Calculated properties

r2SCANh predicts that NbO12P2SSc in Cc has a net magnetic moment of 0.0 μB/atom.
r2SCAN+rVV10 gives MnNiP2 in Pmc2_1 a net magnetic moment of 0.0 μB/atom.
DFT-r2SCAN predicts that Ag2Pd5Sn in I4/mmm has a net magnetic moment of 0.0 μB/atom.
r2SCAN+rVV10 gives OSr2Te in P4/nmm a net magnetic moment of 0.0 μB/atom.
DFT-r2SCAN predicts that FeGa2Pd9 in P4/mmm (remark: the magnetic order is undecided) has a net magnetic moment of 0.0 μB/atom.
DFT-r2SCAN gives Ta16CdC8As7 in P-6m2 a net magnetic moment of 0.0 μB/atom.
DFT-HSE06 predicts that ordered Sr0.25Ca0.75O in Pm-3m has a net magnetic moment of 0.0 μB/atom.
DFT-r2SCAN gives HfMoSi in P-62m a net magnetic moment of 0.2 μB/atom.